Crystal & Symmetry & Functional & Remark & Result \\
\hline
Ni2AuAl & P4/mmm & SevenNet-0 (machine-learned potential) & without LO-TO splitting & highest optical phonon frequency at Γ 272 cm-1 \\
PtRh2 & I4/mmm & PET-MAD-S 1.6 (machine-learned potential) & - & lowest zone-centre optic mode frequency (negative when imaginary) 116.7 cm-1 \\
MgCd3SSe3 & R3m & rev-vdW-DF2 & - & directionally averaged hole effective mass (harmonic mean) 0.260 m_0 \\
BaLaAl2O6 & Fm-3m & GGA-PBEsol & - & DOS near E_F (about ±0.2 eV) 0.778 states/eV per atom; G_VRH 78.28 GPa; VRH Young's modulus 204.5 GPa; C11 262.7 GPa; C12 132.6 GPa; C44 88.58 GPa \\
Hf2PdN & R-3m & PBEsol+DMFT & - & largest screened d-shell local moment in the paramagnetic phase 0.022 μB; largest equal-time local magnetic moment of any d shell 0.798 μB; quasiparticle mass renormalization 1.008 \\
niobium monosulfide & I41md & GGA-PBEsol & - & basal-plane ρλ 9.325 10⁻¹⁶ Ω m²; out-of-plane (c-axis) ρλ product 16.16 10⁻¹⁶ Ω m² \\
Y2AgPt5P2 & I4mm & GGA-PBEsol & - & DOS near E_F (about ±0.4 eV) 0.455 states/eV per atom; G_VRH 66.13 GPa; VRH Young's modulus 176.0 GPa; highest phonon frequency at q = 0 for the cell used in the calculation 434.4 cm-1; energy of mixing ΔE_mix (reference states: YPt3P and YAg3P, both in space group P4mm) 48.44 meV/atom; Hill-averaged Poisson ratio 0.331 \\
In2GaAuO6 & P-1 & GGA-PBEsol & doubtful & directionally averaged hole effective mass (harmonic mean) 2.215 m_0 \\